| Crystal | Case | Method | Remark | Result |
|---|---|---|---|---|
| In-Ga-Zn oxide (amorphous, 1:4:1 metal atomic ratio) | 11 O atoms (those within 4 Å of the defect) at interstitial H (charge -1; as H on metal; nearest metals Ga at 1.6 Å, Zn at 2.5 Å, Ga at 2.7 Å, In at 2.9 Å and In at 3.3 Å) | r²SCAN | not checked against measurements; a learned potential made the glass; usually not the lowest form at this charge; without the cell's charged background, about 0.2 eV higher per unit of positive charge | initial-state contribution to the mean oxygen 1s binding-energy shift from the same atoms in the absence of the defect -0.20 eV |
| amorphous In-Ga-Zn oxide (In:Ga:Zn = 5:1:6) | 20 O atoms (those within 4 Å of the defect) at an O vacancy holding two H (charge 0; as two H on metals; the missing O was bonded to 2 In and 1 Ga; nearest metals Ga at 1.8 Å, In at 2.1 Å, Zn at 3.0 Å, In at 3.2 Å and Zn at 3.4 Å) | r²SCAN | not checked against measurements; a learned potential made the glass; includes a lasting rearrangement of the glass | initial-state contribution to the mean oxygen 1s binding-energy shift from the same atoms in the absence of the defect -0.21 eV |
| low-density amorphous InGaZnO4 (5.53 g/cm³) | 9 non-hydroxyl O atoms (those within 4 Å of the defect) at interstitial H (charge +1; as a hydroxyl; nearest metals In at 2.6 Å, Ga at 2.6 Å, In at 3.0 Å, Ga at 3.0 Å and Zn at 3.5 Å) | r²SCAN | not checked against measurements; a learned potential made the glass; includes a lasting rearrangement of the glass; without the cell's charged background, about 0.2 eV higher per unit of positive charge | initial-state contribution to the mean oxygen 1s binding-energy shift from the same atoms in the absence of the defect -0.15 eV |
| Ga2O3 (amorphous) | 14 O atoms (those within 4 Å of the defect) at interstitial H (charge -1; as H on metal; nearest metals Ga at 1.6 Å, Ga at 2.1 Å, Ga at 2.8 Å, Ga at 2.8 Å and Ga at 3.5 Å) | r²SCAN | not checked against measurements; a learned potential made the glass; usually not the lowest form at this charge; without the cell's charged background, about 0.2 eV higher per unit of positive charge | initial-state contribution to the mean oxygen 1s binding-energy shift from the same atoms in the absence of the defect -0.17 eV |
| In2O3 (amorphous) | 12 O atoms (those within 4 Å of the defect) at interstitial H (charge -1; as H on metal; nearest metals In at 1.9 Å, In at 2.0 Å, In at 2.8 Å, In at 2.8 Å and In at 3.3 Å) | r²SCAN | not checked against measurements; a learned potential made the glass; usually not the lowest form at this charge; without the cell's charged background, about 0.2 eV higher per unit of positive charge | initial-state contribution to the mean oxygen 1s binding-energy shift from the same atoms in the absence of the defect -0.07 eV |
| amorphous In-Ga-Zn oxide (In:Ga:Zn = 1:1:2) | 11 O atoms (those within 4 Å of the defect) at an O vacancy (charge +2; the missing O was bonded to 1 In and 3 Zn; nearest metals In at 2.1 Å, Zn at 2.3 Å, Zn at 2.5 Å, Zn at 2.8 Å and Ga at 3.4 Å) | r²SCAN | not checked against measurements; a learned potential made the glass; without the cell's charged background, about 0.2 eV higher per unit of positive charge | initial-state contribution to the mean oxygen 1s binding-energy shift from the same atoms in the absence of the defect 0.18 eV |
| In-Ga-Zn oxide (amorphous, 2:1:3 metal atomic ratio) | 12 O atoms (those within 4 Å of the defect) at interstitial H (charge -1; as H on metal; nearest metals Zn at 1.6 Å, Zn at 1.7 Å, In at 2.9 Å, In at 3.1 Å and Zn at 3.3 Å) | r²SCAN | not checked against measurements; a learned potential made the glass; usually not the lowest form at this charge; without the cell's charged background, about 0.2 eV higher per unit of positive charge | initial-state contribution to the mean oxygen 1s binding-energy shift from the same atoms in the absence of the defect -0.14 eV |
| amorphous InGaO_x (In/Ga = 3/1) | 12 O atoms (those within 4 Å of the defect) at an O vacancy (charge 0; the missing O was bonded to 4 In; nearest metals In at 1.8 Å, In at 2.2 Å, In at 2.3 Å, In at 2.4 Å and Ga at 3.6 Å) | r²SCAN | not checked against measurements; a learned potential made the glass | initial-state contribution to the mean oxygen 1s binding-energy shift from the same atoms in the absence of the defect -0.03 eV |
| In-Ga-Zn oxide (amorphous, 2:1:2 metal atomic ratio) | 11 non-hydroxyl O atoms (those within 4 Å of the defect) at interstitial H (charge +1; as a hydroxyl; nearest metals In at 2.5 Å, Zn at 2.7 Å, In at 2.8 Å, Ga at 2.9 Å and In at 3.1 Å) | r²SCAN | not checked against measurements; a learned potential made the glass; without the cell's charged background, about 0.2 eV higher per unit of positive charge | initial-state contribution to the mean oxygen 1s binding-energy shift from the same atoms in the absence of the defect 0.10 eV |
| amorphous Al2O3 on monolayer WSe2 | model's 16 O atoms bonded to four Al in the amorphous Al2O3 in a stack | PBEsol on HSE06+D3(BJ) geometries | atoms' shifts narrowly missed their lab check; one small model of the interface | average O 1s binding-energy shift in the initial-state approximation, referenced to the mean of the oxygen atoms inside the amorphous Al2O3 0.20 eV; minimum initial-state O 1s core-level shift relative to the mean line inside the amorphous Al2O3 -0.43 eV; maximum initial-state O 1s XPS chemical shift, measured from the mean peak position inside the amorphous Al2O3 0.84 eV |
| HfO2/SiO2 doped with La on (001)-oriented Si | model's 2 O atoms bonded to two Si and one La in the amorphous HfO2 in a stack | PBEsol on HSE06 geometries | atoms' shifts narrowly missed their lab check; one small model of the interface; includes this model's interface dipole | average initial-state O 1s core-level shift relative to the mean binding energy inside the amorphous SiO2 on the top surface of the channel 0.21 eV; min. ΔE_B(O 1s) (initial state, relative to mean E_B inside amorphous SiO2 on the channel top surface) 0.08 eV; upper end of the range of initial-state oxygen 1s XPS shifts from the mean peak position inside the amorphous SiO2 covering the channel's top face 0.34 eV |
| amorphous In-Ga-Zn oxide (In:Ga:Zn = 4:1:1) | 13 O atoms (those within 4 Å of the defect) at interstitial H (charge -1; as H on metal; nearest metals In at 1.9 Å, In at 2.1 Å, In at 2.9 Å, In at 3.0 Å and Zn at 3.4 Å) | r²SCAN | not checked against measurements; a learned potential made the glass; usually not the lowest form at this charge; without the cell's charged background, about 0.2 eV higher per unit of positive charge | initial-state contribution to the mean oxygen 1s binding-energy shift from the same atoms in the absence of the defect -0.15 eV |